## face-centered cubic Pt, +3% strain along the [111] axis, no transverse cell relaxation
MEAM (force field) results
strain energy: 14.74 meV atom⁻¹
uniaxial stress (tension positive): 9.874 GPa

## Cd<sub>2</sub>S<sub>2</sub>Se<sub>3</sub>TeZn<sub>4</sub> (space group C2)
SevenNet-l3i5+D3(BJ) (machine-learned potential) results
remark: without LO-TO splitting
maximum zone-center phonon frequency (no LO-TO splitting): 277 cm⁻¹